Computed values

Formula & Case & Method & Remark & Result \\
\hline
(101) surface of α-cristobalite SiO$_{2}$ with a single-silanol density of 4.9 nm⁻² & C atom (in C10H10LaO3; bonded to H and 2 C; C-C 1.38 to 1.49 Å) of the adsorbed product of the step O-La(C5H5)2* + O3 → O-La(C5H5)(C5H5O3)* (earlier: LaCp3 binds at O-H and loses Cp as CpH), coverage = 0.61/nm2 & PBEsol ΔSCF on r2SCAN+rVV10 geometries & not checked against measurements; the product may have lower forms; less sure, as electrons probably drifted into a level that the hole pulls down & core-level C 1s binding-energy shift (relative to C bonded to H, 2 C and La in gaseous LaCp3) -1.00 eV \\
hydroxyl-covered monoclinic ZrO$_{2}$(001) with a bridging OH density of 7.5 × 10¹⁴ cm⁻² & C atom (in C7H12HfNO; bonded to 3 H and N; one of 2 alike) of the adsorbed product of the step O-Hf(C5H5)(NMe2)2* + H2O → O-Hf(C5H5)(NMe2)(OH)* + HNMe2 (earlier: HfCp(NMe2)3 binds at O-H and loses NMe2 as HNMe2), coverage = 0.93/nm2 & r2SCAN ΔSCF on r2SCAN+rVV10 geometries & not checked against measurements; the product may have lower forms & C 1s binding energy shift vs. C bound to 3 H and N in HfCp(NMe2)3 vapor -0.48 eV; initial-state C 1s CLS (ref.: C bonded to 3 H and N in gas-phase HfCp(NMe2)3) 0.42 eV; relaxation contribution to the C 1s XPS chemical shift relative to carbon bonded to 3 H and one N in gas-phase tris(dimethylamido)cyclopentadienylhafnium -0.90 eV \\
Mo(110)-(2×1)-O (θ = 1/2, 3-fold hollow sites) & C atom (in C12H10Co2O6; bonded to 3 C and Co) of reacted dicobalt hexacarbonyl tert-butylacetylene (rearranged), coverage = 0.55/nm2 & RPBE ΔSCF on r2SCAN+rVV10 geometries & not checked against measurements; other products may be lower & core-level C 1s binding-energy shift (relative to C bonded to 2 C and 2 Co in gaseous CCTBA, after adding the adsorbate-free surface's work function) -0.83 eV \\
hydroxylated α-Al$_{2}$O$_{3}$ (0001) facet with bridge-bonded OH at a surface concentration of 15.3/nm² & C atom (in a molecule with no bond to the surface; bonded to 2 H, O and C; one of 4 alike) of intact adsorbed Si(OEt)4, coverage = 0.73/nm2 & PBEsol ΔSCF on r2SCAN+rVV10 geometries & not checked against measurements & C 1s BE shift vs. the C bonded to C, O and 2 H in tetraethoxysilane vapour -0.89 eV \\